formula & case & method & remark & C 1s core-level binding energy relative to E_F (calibrated against one experimental peak) [eV] \\
\hline
clean RuAl(110) & C atom (in CH3Ga; bonded to 3 H and Ga) of reacted GaMe3 (split into CH3Ga (on Ru), CH3 (on Ru) and CH3 (on Al and Ru)), surface coverage 1.00 nm⁻² & r²SCAN ΔSCF on r²SCAN+rVV10 geometries & its lab check passed, but had no case like this; other products may be lower & 283.81 \\